Calculations on BiF3 (001) in Cmcm (10.9 Å slab) with DFT-r2SCAN yield an average nearest-neighbor distance ⟨d_NN⟩ of 2.270 Å, a height difference between the highest and lowest nuclei in the film of 9.710 Å and a shortest interatomic distance of 2.135 Å.
Calculations on C14 ZrV2 (10-10) (8.9 Å slab) with DFT-r2SCAN yield an average nearest-neighbor distance ⟨d_NN⟩ of 2.619 Å, a height difference between the highest and lowest nuclei in the film of 7.494 Å and a shortest interatomic distance of 2.396 Å.
Calculations on FeCo3Ge (001) in Cmcm (4.0 Å slab) with DFT-r2SCAN yield an average nearest-neighbor distance ⟨d_NN⟩ of 2.362 Å, a height difference between the highest and lowest nuclei in the film of 2.324 Å and a shortest interatomic distance of 2.312 Å.
Calculations on SrSnS2 (100) in P21/m (8.4 Å slab) with DFT-HSE06 yield an average nearest-neighbor distance ⟨d_NN⟩ of 2.689 Å, a height difference between the highest and lowest nuclei in the film of 8.317 Å and a shortest interatomic distance of 2.521 Å.
Calculations on the (11-20) surface of BaIrNiZn in R3m (4.3 Å film) with DFT-r2SCAN yield an average nearest-neighbor distance ⟨d_NN⟩ of 2.520 Å, a height difference between the highest and lowest nuclei in the film of 2.611 Å and a shortest interatomic distance of 2.277 Å.
Calculations on NbRh2Al (110) in P4/mmm (6.1 Å slab) with DFT-r2SCAN yield an average nearest-neighbor distance ⟨d_NN⟩ of 2.582 Å, a height difference between the highest and lowest nuclei in the film of 4.341 Å and a shortest interatomic distance of 2.517 Å.
Calculations on Hf2N2Se (100) in Immm (12.4 Å slab) with DFT-HSE06 yield an average nearest-neighbor distance ⟨d_NN⟩ of 2.184 Å, a height difference between the highest and lowest nuclei in the film of 10.73 Å and a shortest interatomic distance of 1.948 Å.
With DFT-r2SCAN, we obtain for SrMgPdSi2 (100) in I-4m2 (6.3 Å slab) an average nearest-neighbor distance ⟨d_NN⟩ of 2.602 Å, a height difference between the highest and lowest nuclei in the film of 4.671 Å and a shortest interatomic distance of 2.318 Å.
Calculations on TlAlPo2 (101) in I4/mcm (10.7 Å slab) with DFT-PBEsol yield an average nearest-neighbor distance ⟨d_NN⟩ of 2.848 Å, a height difference between the highest and lowest nuclei in the film of 9.148 Å and a shortest interatomic distance of 2.579 Å.
Calculations on α-Cu2V2O7 (010) (15.2 Å slab) with DFT-HSE06 (remark: not the ground state) yield an average nearest-neighbor distance ⟨d_NN⟩ of 1.719 Å, a height difference between the highest and lowest nuclei in the film of 14.54 Å and a shortest interatomic distance of 1.636 Å.
Calculations on a (101) film of W2Mo (about 12 Å thick ({310} on the underlying cubic axes), with Ta for the outermost W) with DFT-PBEsol yield an average nearest-neighbor distance ⟨d_NN⟩ of 2.681 Å, a distance between the outermost atomic planes of 10.72 Å and a distance from a substituted site to the nearest host atom in the film of 2.648 Å.
Calculations on the (11-20) surface of MgY2GeO6 in R-3 (5.4 Å film) with DFT-HSE06 yield an average nearest-neighbor distance ⟨d_NN⟩ of 1.939 Å, a height difference between the highest and lowest nuclei in the film of 4.975 Å and a shortest interatomic distance of 1.788 Å.
With DFT-r2SCAN, we obtain for TaNb2W3 (101) in P4/mmm (12.2 Å slab) an average nearest-neighbor distance ⟨d_NN⟩ of 2.715 Å, a height difference between the highest and lowest nuclei in the film of 10.95 Å and a shortest interatomic distance of 2.621 Å.
Calculations on BaSnF6 (001) in Fm-3m (9.1 Å slab) with DFT-HSE06 yield an average nearest-neighbor distance ⟨d_NN⟩ of 2.040 Å, a height difference between the highest and lowest nuclei in the film of 8.613 Å and a shortest interatomic distance of 1.914 Å.
With DFT-r2SCAN, we obtain for the (100) surface of MnFe2Ni3 in C2/m (11.1 Å film) an average nearest-neighbor distance ⟨d_NN⟩ of 2.413 Å, a height difference between the highest and lowest nuclei in the film of 10.04 Å and a shortest interatomic distance of 2.299 Å.
With DFT-HSE06, we obtain for the (010) surface of CsAu2P in Cmcm (7.2 Å film) an average nearest-neighbor distance ⟨d_NN⟩ of 2.672 Å, a height difference between the highest and lowest nuclei in the film of 4.037 Å and a shortest interatomic distance of 2.355 Å.
With DFT-r2SCAN, we obtain for Fe3Pt2Ni (010) in C2/m (7.9 Å slab) an average nearest-neighbor distance ⟨d_NN⟩ of 2.482 Å, a height difference between the highest and lowest nuclei in the film of 6.616 Å and a shortest interatomic distance of 2.411 Å.
Calculations on SnBr2 (10-11) in P63/m (8.1 Å slab) with DFT-r2SCAN yield an average nearest-neighbor distance ⟨d_NN⟩ of 2.706 Å, a height difference between the highest and lowest nuclei in the film of 8.160 Å and a shortest interatomic distance of 2.624 Å.
Calculations on GaGe2Sb (110) in I-42d (6.3 Å slab) with DFT-r2SCAN yield an average nearest-neighbor distance ⟨d_NN⟩ of 2.517 Å, a height difference between the highest and lowest nuclei in the film of 4.988 Å and a shortest interatomic distance of 2.445 Å.
With DFT-HSE06, we obtain for ordered Cd0.5Zn0.5S (110) in Pmn21 (10.2 Å slab) an average nearest-neighbor distance ⟨d_NN⟩ of 2.345 Å, a height difference between the highest and lowest nuclei in the film of 8.546 Å and a shortest interatomic distance of 2.218 Å.
With DFT-r2SCAN, we obtain for the (010) surface of HfZrN2 in C2/m (6.3 Å film) an average nearest-neighbor distance ⟨d_NN⟩ of 2.129 Å, a height difference between the highest and lowest nuclei in the film of 4.674 Å and a shortest interatomic distance of 2.056 Å.
Calculations on the (010) surface of CoNi2 in C2/c (11.0 Å film) with DFT-r2SCAN yield an average nearest-neighbor distance ⟨d_NN⟩ of 2.405 Å, a height difference between the highest and lowest nuclei in the film of 9.770 Å and a shortest interatomic distance of 2.380 Å.
Calculations on a (110) surface slab of Pt4Pd5Zn4 (about 14 Å thick, orientation given in the ordered crystal's axes, with nickel in place of the outermost platinum) with DFT-PBEsol yield an average nearest-neighbor distance ⟨d_NN⟩ of 2.544 Å, a distance between the outermost atomic planes of 12.31 Å and a distance from a substituted site to the nearest host atom in the film of 2.328 Å.
With DFT-r2SCAN, we obtain for Ba2IrO3 (010) in Immm (8.0 Å slab) an average nearest-neighbor distance ⟨d_NN⟩ of 2.176 Å, a height difference between the highest and lowest nuclei in the film of 6.148 Å and a shortest interatomic distance of 1.943 Å.